[PBEsol on r²SCAN+rVV10 geometries] unsupported (101) nanosheet comprising 6 cationic layers of t-HfO2 (P42/nmc), indexed on a 3.6 × 3.6 × 5.2 Å cell, bare, doped with 1 Ti for Hf per 45 Å² cell, dopants in the second cation layer (remark: the same calculation in r2SCAN+rVV10 missed its lab check; the doped film is only metastable): energy of Ti segregation from the film's central layers (negative if exothermic) = -0.083 eV per Ti